{"compound": "amorphous 1:3:2 indium-gallium-zinc oxide", "system": "Ga atom (bonded to 4 O; 2.43 Å from the defect) at an O vacancy holding one H (charge -1; as H on metal; the missing O was bonded to 3 Ga; nearest metals Ga at 1.4 Å, In at 2.1 Å, Zn at 2.4 Å, Ga at 3.3 Å and Ga at 3.4 Å)", "method": "HSE06 on r²SCAN geometries", "remark": "such values missed their lab check; a learned potential made the glass; metals trap two of the electrons, and in HSE06 such forms are almost never as stable as charge +1; the sign means little, as η is near 1", "⁷¹Ga NMR quadrupolar coupling parameter C_Q [MHz]": 21.5}
{"compound": "α-quartz silica", "system": "Pt on the Si site, net spin 1 μB at charge +1 and 2 μB at charge 0", "method": "HISS", "remark": "the spin is unsure; a lower electronic state was found; such values missed their lab check", "full width at half maximum of the emission band at 0 K for electron capture at charge +1 [eV]": 0.60}
{"compound": "amorphous InGaZnO₄ with a low mass density of 5.24 g cm⁻³", "system": "Ga atom (bonded to 4 O; 3.37 Å from the defect) at an O vacancy holding one H (charge +1; as H on metal; the missing O was bonded to 2 In and 2 Zn; nearest metals In at 2.0 Å, Zn at 2.2 Å, In at 2.2 Å, Zn at 2.3 Å and Ga at 3.4 Å)", "method": "HSE06 on r²SCAN geometries", "remark": "such values missed their lab check; a learned potential made the glass", "⁷¹Ga NMR quadrupolar coupling parameter C_Q [MHz]": 24.3}
{"compound": "CH₃C(O)CC(CH₃)O adsorbed on CsCl-type RuSi(110) with Ru/Si termination", "method": "RPBE//rev-vdW-DF2", "remark": "the same calculation in rev-vdW-DF2 missed its lab check", "formation energy E_f with respect to gaseous CH₄, H₂O and H₂ [eV]": 6.58}
{"compound": "isolated neutral K–Au diatomic system", "system": "lowest electronic state found, relative to the separate atoms", "method": "scalar-relativistic CCSD(T)", "remark": "not checked against measurements", "interatomic potential energy U(r) at r = 1 Å [eV]": 155.7, "interatomic potential energy U(r) at r = 1.1 Å [eV]": 100.6, "interatomic potential energy U(r) at r = 1.2 Å [eV]": 65.76, "interatomic potential energy U(r) at r = 1.3 Å [eV]": 43.16, "interatomic potential energy U(r) at r = 1.4 Å [eV]": 28.28, "interatomic potential energy U(r) at r = 1.5 Å [eV]": 18.44}
{"compound": "reaction Al(iPr-amd)I* → AlI* + iPr-amd* on Al/Ni-terminated NiAl(110)", "system": "iPr-amd: N,N'-diisopropylacetamidinate", "method": "RPBE//rev-vdW-DF2", "remark": "a bond is so stretched that an adsorbate may be little more than its pieces; the saddle has no imaginary mode on a rigid slab; the barrier may be far too high, as the path may not begin at the reactant's lowest pose; DFT didn't follow the whole path", "ETS − EIS, with the adsorbed reactant as initial state [eV]": 1.57}
{"compound": "Si-terminated TiSi(210) slab with SiCl₃CH₃ adsorbed (bulk axes b < c < a)", "method": "detailed balance with unit sticking on r²SCAN+rVV10//rev-vdW-DF2", "remark": "the same calculation in rev-vdW-DF2 missed its lab check on binding energies", "lg(k_des/s⁻¹) at T = 200 °C": 10.0, "lg(k_des/s⁻¹) at T = 300 °C": 11.0, "lg(k_des/s⁻¹) at T = 400 °C": 11.7}
{"compound": "O vacancy holding one H in amorphous Ga-Zn oxide (Ga:Zn = 1:5)", "system": "21 sampled sites that can trap electrons, Fermi level at the conduction band minimum", "method": "DFT-r2SCAN", "remark": "a learned potential made the glass; not checked against measurements", "fraction of sites with stable charge state +1 [%]": 100}
{"compound": "Sr", "space_group": "Im-3m", "system": "r2SCAN structure", "method": "r²SCAN with spin–orbit coupling + Boltzmann transport with a constant relaxation time", "remark": "the same calculation in r2SCAN missed its lab check on Hall coefficients for a constant mean free path", "ordinary RH (295 K, B → 0) [×10⁻¹⁰ m³/C]": 13.3}
{"compound": "gas-phase oxidative addition CoCp(CO) + HCl → CoHCpCl(CO)", "method": "ωB97X-D3(BJ)", "remark": "a species has a lower, rearranged form", "ΔS_rxn at 298 K and 1 bar [J/(mol K)]": -159.8, "ΔZPVE from reactants to products [kJ mol⁻¹]": 12.7}
{"compound": "tetragonal (P42/nmc) Hf0.5Zr0.5O2 with La on 6.25% of the cation sites and compensating vacancies on 1.56% of the O sites", "system": "clamped to the polar phase's (111) plane at -1% biaxial strain, in its own lowest orientation, one quasi-random Hf15Zr15La2O63 cell", "method": "DFT-r2SCAN", "remark": "not checked against measurements; the tetragonal cell is distorted, and is tetragonal only on average", "min(apc, bpc, cpc) [angstrom]": 5.116, "intermediate axis length of the pseudocubic unit cell [angstrom]": 5.128, "longest edge of the pseudocubic cell [angstrom]": 5.270}
{"compound": "sinoite (disilicon dinitride oxide)", "system": "Fe on the Si site, charge +1, spin 3/2, about C1 symmetry, nucleus: Si with 1 O at 1.61 Å and 3 N at 1.71 to 1.75 Å, 3.04 Å from the atom with the most spin", "method": "PBEsol on HSE06 geometries", "remark": "the ground state is unsure; the isotropic part lacks core polarization", "Si-29 contact hyperfine constant [MHz]": -6.62, "anisotropic ²⁹Si hyperfine constant b (A∥ = a + 2b) [MHz]": -1.00}